Compound	Symmetry	Case	Functional	Result
Pt2InF8	C2/m	+1% biaxial strain in the (010) plane	PET-OMat-S (machine-learned potential)	volume per atom 16.6 Å3/atom
spinel cadmium aluminate	Fd-3m	-	PBEsol	total (electronic + ionic) dielectric constant 9.6
tetragonal LiCd2GaS4	I-42m	on the lattice of LiZn2GaS4	HSE06	theoretical energy gap 3.47 eV
trigonal ordered PtS0.6SeTe0.4	P3m1	at 4 GPa	r2SCAN+D3(BJ)	lowest zone-centre optic mode frequency (negative when imaginary) 27.78 cm^-1
SrLa2AlN	P4/mmm	-	OFR2	electronic DOS in a window of about ±0.2 eV centered on the Fermi energy 0.621 states/eV per atom
tetragonal ordered CaSnAs0.5P0.5	P4mm	-	optB88-vdW	electronic DOS in a window of about ±0.2 eV centered on the Fermi energy 0.243 states/eV per atom
tetragonal BeZn3S4	I-42m	-	LDA	electron effective mass m* 0.21 mₑ
Y2Sc6C	Fm-3m	-	r2SCAN	volume per atom 24.4 Å3/atom